RPA@PBEsol gives MnCoP (P4/nmm) (remark: doubtful: it includes the strain energy of another functional's geometry) a formation energy of -0.5 eV/atom.
PBEsol gives intermetallic NbFe2Co8 (#12) (applied [010]–[100] shear of +3.6%) a density of states within about 0.4 eV of the Fermi level of 1.181 states/eV per atom, a spin polarisation near the Fermi level of -29.05 %, a largest spin moment on one atom of 2.425 μB, an energy relative to the unstrained cell of 6.555 meV/atom and a shear stress of 5.339 GPa.